DFT results

The etch step (*Si)Si(OH)3 + H2O(g) → *SiH + Si(OH)4(g) (H2O breaking the last Si-Si back bond; once the site has reacted with 2 H2O) on H-terminated Si(111) (one H per surface Si atom) (A_cell = 1.15 nm²) was studied in rev-vdW-DF2//r²SCAN+rVV10 (remark: r2SCAN+rVV10 missed its lab check on barriers), where its ΔE‡ relative to the adsorbed reactants equals 1.37 eV and its transition state energy ETS referenced to the free reactants equals 0.88 eV.